First-principles data

| compound | theory | valence band offset E$_v$(film) − E$_v$(substrate) [eV] | conduction band offset E$_c$(film) − E$_c$(substrate) [eV] |
|---|---|---|---|
| BeAl$_2$O$_4$(101) [Pnma]/Si(100) [Fd-3m] interface | r2SCAN+rVV10 with HSE06 band edges | -4.23 | 3.06 |
| Fd-3m MgSc2S4(110) on Cmcm Ta3N5(001) | r2SCAN+rVV10 with HSE06 band edges | -0.58 | -0.21 |
| Fm-3m CaF2(111) on P41212 TeO2(110) | r2SCAN+rVV10 with HSE06 band edges | -3.04 | 2.32 |
| SiC(110) [F-43m]/Te$_2$SO$_7$(010) [Pmn2$_1$] interface | r2SCAN+rVV10 with HSE06 band edges | 2.35 | -0.25 |